At the PBE0@PBE level, Pb6SSe2Te3 [C2/m, monoclinic] shows a theoretical direct gap E_g,dir of 1.634 eV.
According to HSE06@PBE, LiNbO3-type MgSiO3 (uniaxial strain ∥ [1-100]: -0.8%) has a theoretical direct gap E_g,dir of 7.576 eV. Experimentally, unstrained MgSiO3 (enstatite, Pbca) has a band gap of 8.8 eV (300 K, normal-incidence specular reflectance).
According to PBEsol0, Cd2SeTe [P3m1, trigonal] has a theoretical direct gap E_g,dir of 1.665 eV.
According to GGA-PBEsol, monoclinic NiP2 [C2/c, monoclinic] (-1.6% equibiaxial strain in (100)) has a theoretical direct gap E_g,dir of 0.337 eV. Experimentally, unstrained NiP2 (C2/c) has an optical gap of 0.73 eV (298 K).
At the HSE06 hybrid DFT level, AlCl3 [C2/m, monoclinic] (+1.5% biaxial strain parallel to (001), zero out-of-plane strain) shows a theoretical direct gap E_g,dir of 6.682 eV.
At the PBEsol+D3 level, NaCl-type BaS (under an applied pressure of 0.5 GPa) shows a theoretical direct gap E_g,dir of 2.303 eV. In the lab, BaS (NaCl structure, Fm-3m) at ambient pressure shows a smallest direct gap of 3.94 eV (2 K, at X).
At the PBE0@PBE level, In2GeSiO7 [Cm, monoclinic] (uniaxial strain ∥ [100]: +1.5%) shows a theoretical direct gap E_g,dir of 4.978 eV.
At the r2SCAN meta-GGA level, zinc-blende CdS (uniaxial strain ∥ [001]: -3%) shows a theoretical direct gap E_g,dir of 1.461 eV. Experiment gives unstrained CdS (zincblende, F-43m) a band gap of 2.4 eV (300 K, direct).